{"formula": "D019 Mn3Ga", "sg": "P63/mmc", "xc": "r2SCAN", "one-dimensional r.m.s. amplitude of vibration of manganese atoms at 0 K [Å]": 0.045, "one-dimensional r.m.s. amplitude of vibration of gallium atoms at 0 K [Å]": 0.042}
{"formula": "Sr2MgBiSb", "sg": "#36", "xc": "r2SCAN+rVV10", "one-dimensional r.m.s. amplitude of vibration of strontium atoms at 0 K [Å]": 0.048, "one-dimensional r.m.s. amplitude of vibration of magnesium atoms at 0 K [Å]": 0.062, "one-dimensional r.m.s. amplitude of vibration of bismuth atoms at 0 K [Å]": 0.039, "one-dimensional r.m.s. amplitude of vibration of antimony atoms at 0 K [Å]": 0.040}
{"formula": "Ba2RhNbO6", "sg": "#225", "xc": "r2SCAN", "one-dimensional r.m.s. amplitude of vibration of barium atoms at 0 K [Å]": 0.034, "one-dimensional r.m.s. amplitude of vibration of rhodium atoms at 0 K [Å]": 0.028, "one-dimensional r.m.s. amplitude of vibration of niobium atoms at 0 K [Å]": 0.030, "one-dimensional r.m.s. amplitude of vibration of oxygen atoms at 0 K [Å]": 0.056}
{"formula": "Mn", "sg": "#217", "xc": "r2SCAN", "one-dimensional r.m.s. amplitude of vibration of manganese atoms at 0 K [Å]": 0.046}
{"formula": "MgScInS4", "sg": "#74", "xc": "r2SCAN", "one-dimensional r.m.s. amplitude of vibration of magnesium atoms at 0 K [Å]": 0.061, "one-dimensional r.m.s. amplitude of vibration of scandium atoms at 0 K [Å]": 0.049, "one-dimensional r.m.s. amplitude of vibration of indium atoms at 0 K [Å]": 0.039, "one-dimensional r.m.s. amplitude of vibration of sulfur atoms at 0 K [Å]": 0.052}
{"formula": "BaCaPb", "sg": "#62", "xc": "r2SCAN", "one-dimensional r.m.s. amplitude of vibration of barium atoms at 0 K [Å]": 0.046, "one-dimensional r.m.s. amplitude of vibration of calcium atoms at 0 K [Å]": 0.057, "one-dimensional r.m.s. amplitude of vibration of lead atoms at 0 K [Å]": 0.038}
{"formula": "K2Cu(CO3)2", "sg": "Fdd2", "xc": "r2SCAN", "one-dimensional r.m.s. amplitude of vibration of potassium atoms at 0 K [Å]": 0.062, "one-dimensional r.m.s. amplitude of vibration of copper atoms at 0 K [Å]": 0.045, "one-dimensional r.m.s. amplitude of vibration of carbon atoms at 0 K [Å]": 0.058, "one-dimensional r.m.s. amplitude of vibration of oxygen atoms at 0 K [Å]": 0.070}
{"formula": "Ga2AlCrO6", "sg": "#146", "xc": "r2SCAN+U", "one-dimensional r.m.s. amplitude of vibration of gallium atoms at 0 K [Å]": 0.035, "one-dimensional r.m.s. amplitude of vibration of aluminum atoms at 0 K [Å]": 0.042, "one-dimensional r.m.s. amplitude of vibration of chromium atoms at 0 K [Å]": 0.034, "one-dimensional r.m.s. amplitude of vibration of oxygen atoms at 0 K [Å]": 0.049}
{"formula": "ScGeNbO6", "sg": "P42nm", "xc": "r2SCAN", "one-dimensional r.m.s. amplitude of vibration of scandium atoms at 0 K [Å]": 0.042, "one-dimensional r.m.s. amplitude of vibration of germanium atoms at 0 K [Å]": 0.034, "one-dimensional r.m.s. amplitude of vibration of niobium atoms at 0 K [Å]": 0.032, "one-dimensional r.m.s. amplitude of vibration of oxygen atoms at 0 K [Å]": 0.053}
{"formula": "CuMg2AlSe4", "sg": "#121", "xc": "r2SCAN", "one-dimensional r.m.s. amplitude of vibration of copper atoms at 0 K [Å]": 0.057, "one-dimensional r.m.s. amplitude of vibration of magnesium atoms at 0 K [Å]": 0.060, "one-dimensional r.m.s. amplitude of vibration of aluminum atoms at 0 K [Å]": 0.053, "one-dimensional r.m.s. amplitude of vibration of selenium atoms at 0 K [Å]": 0.044}
{"formula": "CaAu2F8", "sg": "P4/mcc", "xc": "r2SCAN", "one-dimensional r.m.s. amplitude of vibration of calcium atoms at 0 K [Å]": 0.049, "one-dimensional r.m.s. amplitude of vibration of gold atoms at 0 K [Å]": 0.035, "one-dimensional r.m.s. amplitude of vibration of fluorine atoms at 0 K [Å]": 0.069}
{"formula": "SrPtAs", "sg": "#194", "xc": "r2SCAN", "one-dimensional r.m.s. amplitude of vibration of strontium atoms at 0 K [Å]": 0.044, "one-dimensional r.m.s. amplitude of vibration of platinum atoms at 0 K [Å]": 0.036, "one-dimensional r.m.s. amplitude of vibration of arsenic atoms at 0 K [Å]": 0.046}
{"formula": "K2Fe(SO4)F3", "sg": "Pbcn", "xc": "r2SCAN+U", "one-dimensional r.m.s. amplitude of vibration of potassium atoms at 0 K [Å]": 0.066, "one-dimensional r.m.s. amplitude of vibration of iron atoms at 0 K [Å]": 0.043, "one-dimensional r.m.s. amplitude of vibration of sulfur atoms at 0 K [Å]": 0.047, "one-dimensional r.m.s. amplitude of vibration of oxygen atoms at 0 K [Å]": 0.069, "one-dimensional r.m.s. amplitude of vibration of fluorine atoms at 0 K [Å]": 0.068}
{"formula": "Sn3GeO8", "sg": "#71", "xc": "r2SCAN", "one-dimensional r.m.s. amplitude of vibration of tin atoms at 0 K [Å]": 0.029, "one-dimensional r.m.s. amplitude of vibration of germanium atoms at 0 K [Å]": 0.033, "one-dimensional r.m.s. amplitude of vibration of oxygen atoms at 0 K [Å]": 0.052}
{"formula": "La2PdO4", "sg": "#130", "xc": "r2SCAN", "one-dimensional r.m.s. amplitude of vibration of lanthanum atoms at 0 K [Å]": 0.034, "one-dimensional r.m.s. amplitude of vibration of palladium atoms at 0 K [Å]": 0.036, "one-dimensional r.m.s. amplitude of vibration of oxygen atoms at 0 K [Å]": 0.058}
{"formula": "Rh2S3", "sg": "#60", "xc": "r2SCAN", "one-dimensional r.m.s. amplitude of vibration of rhodium atoms at 0 K [Å]": 0.031, "one-dimensional r.m.s. amplitude of vibration of sulfur atoms at 0 K [Å]": 0.042}